Calculated properties

Within DFT-r2SCAN, glide on (111) with slip vector 1/2[1-10] in cubic BAs [No. 216] (in the glide set) (remark: not checked against measurements) is found to have a unstable stacking fault energy (also relaxed sideways) of 2486 mJ/m² and a fraction of the slip at the energy's maximum (also relaxed sideways) of 0.25.

Within r2SCAN + Landauer transport, Cu_Mo at the (112)[1-10] STGB in C11b MoSi2 (1.22 solute atoms per nm²) (remark: this method missed its lab check on pure metals' clean boundaries; the functionals differ widely on the added resistance; may not be converged; sensitive to the cell, as the crystal has few channels) is found to have a specific resistance added to the clean boundary's of -2.4 fΩ m², a specific resistance of 12.5 fΩ m², a mean electron reflection probability of 61.8 % and a Landauer conductance per area of 0.04952 ×10¹⁵ S/m².

AlSb [F-43m] was studied in DFT-HSE06, where its distance from Al to Sb (the 4 nearest Sb) equals 2.66 Å and its stretching force constant between Al and Sb (the 4 nearest Sb) equals 5.2 eV/Å².

Within r2SCAN + T-matrix and Boltzmann transport, the point defect Be_Si in beta-Si3N4 (charge -2, no free-carrier scattering, 1e20 defects/cm³, averaged over directions) (remark: this method missed its lab check on dopants that give free carriers; the defect's scattering is probably a little low; the change in the bonds probably reaches beyond the atoms calculated; this method makes the pure crystal's conductivity far too high; a defect's relative effect may be much too large) is found to have a reduction of the lattice thermal conductivity at 300 K of 22 %.

A surface P atom (bonded to 3 In, and to Hf of the adsorbate; 0.3 Å below the adsorbate-free surface's top heavy atom) beside the adsorbed product of the step HfCl4 → HfCl3* + Cl* on pristine InP (110) facet (coverage 0.68 per nm²) was studied in PBEsol ΔSCF on r2SCAN+rVV10 geometries (remark: its lab check passed, but had no case like this; the product may have lower forms), where its core-level P 2p3/2 binding energy (from the vacuum level of the adsorbate-free surface, calibrated to one measured line) equals 133.77 eV and its core-level P 2p3/2 binding-energy shift (relative to the substrate's own line) equals 0.26 eV.

Within PBEsol on r2SCAN+rVV10 geometries, a shorted capacitor of polar (Pca21) ZrO2 (001) between N-ended WN(0001) electrodes (8 cation planes thick, NiAs-type WN strained to fit the film, abrupt single-domain model, polarization counted from cubic fluorite) (remark: not checked against measurements; the electrode is strained by up to 6.8%; an electrode reconstructed) is found to have an out-of-plane electric field in the film (negative if it opposes the polarization) of 8.7 MV/cm.

Within HISS, nitrogen incorporated in place of oxygen in a low-density amorphous InGaZnO4 network (mass density 5.53 g/cm³) (at an O site originally bonded to Ga at 1.86 Å, Zn at 1.94 Å, In at 2.32 Å, In at 2.40 Å) (remark: a learned potential made the glass; not checked against measurements, and a related check on crystals missed; one site in one model) is found to have a reaction energy of filling the O vacancy (negative if favourable) (from ½N2, charge 0 when empty and -1 when filled, Fermi level at the conduction band minimum) of -0.34 eV and a reaction energy of filling the O vacancy (negative if favourable) (from ½N2, charge +2 when empty and -1 when filled, Fermi level at the conduction band minimum) of -1.01 eV.

Within RPBE//rev-vdW-DF2, *COOH → *CO2 + *H on TaSi2(10-12) (Si-terminated) (remark: not checked against measurements; the surface itself rearranges) is found to have a reaction energy (each species adsorbed separately) of 0.07 eV.

The reaction O-H* + HfCp2Me2 → O-Hf(C5H5)2Me* + CH4 (HfCp2Me2 = bis(cyclopentadienyl)dimethylhafnium) on amorphous WO3 with 4.1 OH per nm² (a model of tungsten's native oxide) (1.46 nm² cell, gas at 10 Pa) was studied in transition-state theory on rev-vdW-DF2//r2SCAN+rVV10 (remark: this method missed its lab check on sticking probabilities; a lower path may exist; one patch of a glass that a learned potential made), where its log10 of the net rate per site in s⁻¹, ignoring competing reactions (150 °C) equals 4.1, its log10 of the net rate per site in s⁻¹, ignoring competing reactions (250 °C) equals 4.0, its log10 of the net rate per site in s⁻¹, ignoring competing reactions (350 °C) equals 3.5 and its log10 of the net rate per site in s⁻¹, ignoring competing reactions (450 °C) equals 2.8.

Within PBEsol ΔSCF on r2SCAN+rVV10 geometries, a surface Mo atom (bonded to 10 Mo, and to Hf of the adsorbate; 0.1 Å above the adsorbate-free surface's top heavy atom) beside intact adsorbed HfCp2Me2 on bare Mo(110) (coverage 0.89 per nm²) (remark: its lab check passed, but had no case like this; partly dissociated, with a bond stretched by over 18%; at best metastable, as a reacted form is lower) is found to have a core-level Mo 3d5/2 binding energy (from the Fermi level, calibrated to one measured line) of 227.75 eV and a core-level Mo 3d5/2 binding-energy shift (relative to the substrate's own line) of -0.14 eV.

an isolated pair of neutral F and Tl atoms (lowest electronic state found, classical scattering by the repulsive part of the potential, by centre-of-mass energy) was studied in scalar-relativistic MP2 (remark: not checked against measurements), where its momentum-transfer cross section (at 100 eV) equals 3.47 Å², its momentum-transfer cross section (at 300 eV) equals 2.10 Å², its momentum-transfer cross section (at 1000 eV) equals 1.08 Å² and its momentum-transfer cross section (at 3000 eV) equals 0.528 Å².

single-layer Ga2Se3 with an α-In2Se3-type structure (at -2% biaxial strain, in a form with sixfold metals and the middle anion moved along a lattice vector, on the polar form's lattice) was studied in DFT-r2SCAN (remark: not checked against measurements), where its energy relative to the polar form equals 54.16 meV per 5-atom cell.

Within ωB97M-V/SMD//B3LYP-D4, the aqueous cleavage of the Si-H bond of Si(OSiH3)3-H (a cluster model of silicon's native oxide) by F⁻ with NH4⁺ (3 further explicit waters, etchant at 1 mol/L, its parts already together, associative path) (remark: this method missed its lab check; B3LYP-D4 and ωB97M-V disagree, so the saddle may be misplaced) is found to have a gas-phase electronic part of the Gibbs energy barrier at 25 °C of 7.4 kJ/mol, a continuum solvation part of the Gibbs energy barrier at 25 °C of 12.6 kJ/mol, a zero-point part of the Gibbs energy barrier at 25 °C of -6.1 kJ/mol, a thermal enthalpy part of the Gibbs energy barrier at 25 °C of -3.2 kJ/mol and an entropic (-TΔS) part of the Gibbs energy barrier at 25 °C of 66.9 kJ/mol.

HF adsorbed on AlN(10-10) carrying a single NH2 on every top-layer Al and a single H on every top-layer N (coverage 1.08 per nm², reacted: split into F (unbound) and H (on N), 1 F-H bond opened) was studied in r2SCAN+rVV10, where its shortest bond from adsorbate H to surface N equals 1.08 Å and its shortest hydrogen bond (N-H···F, from the surface's H to the acceptor) equals 1.46 Å.

the P42/nmc tetragonal modification of Hf0.25Zr0.75O2 (stress-free, one quasi-random Zr24Hf8O64 cell) was studied in DFT (LDA) (remark: the same calculation in r2SCAN+rVV10 missed its lab check), where its mean static permittivity (at fixed strain) equals 42.8, its lowest principal static permittivity (at fixed strain) equals 19.7, its middle principal static permittivity (at fixed strain) equals 53.9 and its highest principal static permittivity (at fixed strain) equals 54.9.

Within rev-vdW-DF2, an adsorbed layer of N,N'-dimethylacetamidinate (Me-amd) ligands on ruthenium (10-15) (1.69 nm² cell, Me-amd: N,N'-dimethylacetamidinate) (remark: not checked against measurements; a forced packing, past saturation) is found to have a mean formation energy per adsorbate (4.7 per nm², against CH4(g), NH3(g) and H2(g)) of 3.71 eV.